formula & space group & functional & Voigt–Reuss–Hill shear modulus [GPa] & Hill-averaged Young's modulus [GPa] & C11 [GPa] & C12 [GPa] & C13 [GPa] & C33 [GPa] \\
\hline
Co11Nb5 & P4mm, no. 99 & MACE-MPA-0 (machine-learned potential) & 75.96 & 203.2 & 265.2 & 178.0 & 179.5 & 273.6 \\